crystal  symmetry  theory  modulus of rigidity (G) [GPa]  E [GPa]  ν  volumetric mass density [g/cc]  bulk modulus B [GPa]  universal anisotropy
MgZr2Au  P4mm  r2SCAN  43.2  111  0.28  7.94  84.0  0.96
Sn2RhY  No. 63  r2SCAN  38.5  102  0.33  8.19  97.8  1.1